DFT results

compound, symmetry, case, theory, result
tetragonal Sc₂FePt (110), No. 123, 11.2 Å thick film, PBEsol, density of states within about 0.2 eV of the Fermi level 0.941 states/eV per atom; spin polarisation near the Fermi level -50.60 %; largest spin moment on one atom 2.026 μB
tetragonal VNi₂Ga (100), No. 139, 5.9 Å thick film, PBEsol, density of states within about 0.2 eV of the Fermi level 1.037 states/eV per atom
YZrZn2, P4/mmm, "(110) surface, 9.6 Å film", LDA, density of states within about 0.2 eV of the Fermi level 0.959 states/eV per atom
orthorhombic CoSeBr, No. 59, "freestanding sheet, 1-layer-thick film", r²SCAN, density of states within about 0.2 eV of the Fermi level 0.222 states/eV per atom; largest spin moment on one atom 0.196 μB